Calculated properties

## AgCu2PTe4 in I-42m
SCAN+rVV10 results
remark: doubtful: it includes the strain energy of another functional's geometry
E_form: 0.01 eV per atom

## Mg5Se2Te3 in I-4m2, -0.8% uniaxial strain along [001]
HSEsol results
computed band gap: 2.95 eV

## spinel CdIn2O4, +0.5% uniaxial strain along [001]
HSE06 results
minimum optical phonon frequency ω_min at the Γ point (imaginary modes negative): 89.68 1/cm

## SrMg2Zr2O7 in Imm2, on the lattice of SrMg2Ti2O7
HSE06 results
computed smallest direct gap: 5.522 eV